{"compound": "HfRu₂Si₂", "space_group": "I4/mmm", "method": "DFT (r2SCAN)", "lowest optical phonon frequency at Γ (imaginary shown as negative) [1/cm]": 85.31}
{"compound": "MgSnCl6", "space_group": "R-3", "method": "DFT (PBEsol)", "harmonic average of the effective mass of holes over crystal directions [m₀]": 0.955, "shear modulus (VRH average) [GPa]": 18.52, "VRH-averaged elastic modulus E [GPa]": 45.05, "elastic modulus C11 [GPa]": 44.20, "elastic modulus C12 [GPa]": 8.52}
{"compound": "Ag₂SiSTe₂", "space_group": "Cmc2₁", "method": "DFT (r2SCAN)", "E_form [eV/atom]": -0.19}
{"compound": "ZnTe", "space_group": "F4̄3m", "system": "+1.5% shear strain between [001] and [110]", "method": "DFT (PBEsol)", "E(ε) − E(0) [meV atom⁻¹]": 0.626, "shearing stress [GPa]": 0.486}